We ran r²SCAN + T-matrix and Boltzmann transport on the point defect Fe_Zn in zincite (zinc monoxide) (1 × 10^20 defects per cm^3, each with charge +1 and 5 unpaired electrons, no phonon scattering by free carriers) (remark: this method missed its lab check on dopants that give free carriers; the defect's scattering is probably a little low; leaves out scattering by the defect's spin or reorientation) and found that its ⟨τ_ph-def⁻¹⟩ at 1.5 THz (IFC perturbation only) is 0.26 ns⁻¹, its ⟨τ_ph-def⁻¹⟩ at 2 THz (IFC perturbation only) is 0.84 ns⁻¹, its ⟨τ_ph-def⁻¹⟩ at 3 THz (IFC perturbation only) is 8.3 ns⁻¹ and its ⟨τ_ph-def⁻¹⟩ at 4 THz (IFC perturbation only) is 13 ns⁻¹.